HSE06 gives orthorhombic In<sub>3</sub>AlAs<sub>2</sub>Sb<sub>2</sub> (space group No. 25) a calculated band gap of 0.6 eV.
GW (G0W0 from r²SCAN) predicts that tetragonal SiS<sub>2</sub> (-1.6% isotropic strain within the (001) plane) has a calculated min. direct gap of 4.743 eV.
r2SCAN predicts that anticotunnite Na<sub>2</sub>S has a maximum zone-centre vibrational frequency of the computational cell of 261.4 1/cm.
LDA predicts that Al3BP3Sb (space group P3m1) has a mean density of states in a window of roughly ±0.2 eV centred on E<sub>F</sub> of 0.148 states/eV per atom.
vdW-DF predicts that cubic HfZrPd<sub>4</sub> (space group No. 216) has an E<sub>f</sub> of -0.4 eV/atom.
SCAN+rVV10 predicts that orthorhombic In<sub>2</sub>SeBrCl<sub>3</sub> (space group No. 42) has a directionally averaged hole effective mass (harmonic mean) of 0.431 m_0 and a ΔH<sub>mix</sub> relative to In<sub>2</sub>SeCl<sub>4</sub> (I4/mmm) and In<sub>2</sub>SeBr<sub>4</sub> (I4/mmm) of 1.266 meV atom⁻¹.
optB86b-vdW gives tetragonal W<sub>2</sub>Rh<sub>3</sub>Zn (space group No. 123) a calculated band gap of 0.0 eV.
PBEsol+D3 predicts that monoclinic Ba<sub>2</sub>SiF<sub>8</sub> (space group No. 12) has a calculated min. direct gap of 6.369 eV.
MACE-MPA-0+D3(BJ) (machine-learned potential) predicts that monoclinic La<sub>5</sub>Lu<sub>3</sub>O<sub>12</sub> (space group No. 6) (remark: doubtful: the cell and its end members may not have kept one structure) has a ΔH<sub>mix</sub> relative to La<sub>2</sub>O<sub>3</sub> (Pnma) and Lu<sub>2</sub>O<sub>3</sub> (Pnma) of 73.64 meV atom⁻¹.
r2SCAN predicts that orthorhombic TlTeS (space group No. 63) (at 4.5 GPa) has a lowest zone-center optical phonon frequency (negative if imaginary) of 39.04 1/cm.
HSE06 gives wurtzite ZnS (space group P63mc) (at 6 GPa) a calculated band gap of 3.6 eV. In the lab, ZnS (2H, P63mc) at ambient pressure shows a band gap of 3.91 eV (2 K, gap at Gamma).
SevenNet-0 (machine-learned potential) gives hexagonal ZrPtAl (space group No. 194) an average volume per atom of 18 Å3/atom.
HSE06 gives tetragonal NbMoPd (space group No. 129) (+2% isotropic strain within the (001) plane) a calculated band gap of 0.0 eV.
BEEF-vdW predicts that rhombohedral KHCl<sub>2</sub> (space group No. 166) has a calculated band gap of 5.1 eV.
SevenNet-l3i5 (machine-learned potential) gives Co2FeAl (space group Fm-3m) (-2.4% uniaxial strain along [001]) a lowest zone-center optical phonon frequency (negative if imaginary) of 188.9 1/cm.
MS2 gives tetragonal AuInPd<sub>2</sub> (space group No. 123) an average volume per atom of 16 Å3/atom.
PBEsol predicts that tetragonal Sr<sub>2</sub>Li<sub>2</sub>SiGe (space group No. 99) has a bulk modulus of 36 GPa.
SevenNet-0 (machine-learned potential) predicts that ZrPt2In (space group Fm-3m) has an average volume per atom of 19 Å3/atom.
r2SCAN gives vacancy-ordered double perovskite Cs<sub>2</sub>PbCl<sub>6</sub> a lowest zone-center optical phonon frequency (negative if imaginary) of 48.08 1/cm, a lattice thermal conductivity at 300 K, averaged over x, y and z of 0.400 W/m-K and an average κ<sub>L</sub> at 300 K (isotopically pure) of 0.401 W/m-K.
r2SCAN gives orthorhombic BaSrMgAs<sub>2</sub> (space group No. 36) (at 2 GPa) a calculated min. direct gap of 1.405 eV.
SevenNet-l3i5+D3(BJ) (machine-learned potential) gives tetragonal Cu<sub>2</sub>InAlSe<sub>4</sub> (space group No. 82) (+0.75% isotropic strain within the (001) plane) a strain-induced change in total energy of 0.478 meV atom⁻¹ and an average in-plane normal stress (+ tensile, − compressive) of 0.448 GPa.
r2SCAN predicts that tetragonal Zn<sub>3</sub>CoN (space group No. 123) has a total magnetic moment per atom of 0.2 μ_B/atom.
rMGGAC gives ZrTa2NbB4 (space group Pmm2) a mean density of states in a window of roughly ±0.2 eV centred on E<sub>F</sub> of 0.219 states/eV per atom.
LDA gives Ca2Ti2SnO8 (space group C2/m) (remark: doubtful) a directionally averaged hole effective mass (harmonic mean) of 2.409 m_0.
PBEsol gives CaCdO2 (space group P3121) a polycrystalline shear modulus in the Voigt-Reuss-Hill approximation of 20.68 GPa, an E<sub>Hill</sub> of 57.76 GPa, an elastic modulus C<sub>11</sub> of 137.1 GPa, an elastic modulus C<sub>12</sub> of 98.87 GPa and an elastic modulus C<sub>13</sub> of 62.96 GPa.
PBEsol predicts that orthorhombic RbAuH<sub>2</sub>I<sub>4</sub> (space group No. 23) has an E<sub>f</sub> of -0.5 eV/atom.
PBEsol gives AuNiTe2 (space group R-3m) a lowest zone-center optical phonon frequency (negative if imaginary) of 73.03 1/cm, a basal-plane ρ<sub>e</sub>-ph at 300 K of 19.47 uOhm cm, a ρ<sub>c</sub> (phonon-limited, 300 K) of 24.32 uOhm cm, a λ<sub>ep</sub> of 0.831 and a mean free path of electrons at 300 K of 4.372 nm.
r2SCAN gives AgZnScSe3 (space group Cm) (remark: doubtful) a directionally averaged hole effective mass (harmonic mean) of 0.698 m_0.
PBEsol+D3(BJ) gives orthorhombic InGaAlP<sub>3</sub> (space group No. 25) (remark: doubtful) an electron effective mass m* of 0.16 m_0.
PBEsol gives Pb2MgS2Se (space group I4/mmm) a bulk modulus of 56 GPa.
PBEsol predicts that rhombohedral SiGe<sub>3</sub> (space group No. 166) has an average volume per atom of 22 Å3/atom.
HSE06 gives monoclinic BeCu<sub>2</sub>BrCl<sub>3</sub> (space group No. 8) (-1.6% isotropic strain within the (010) plane) a calculated min. direct gap of 3.877 eV, a strain-induced change in total energy of 1.825 meV atom⁻¹ and an average in-plane normal stress (+ tensile, − compressive) of -0.812 GPa.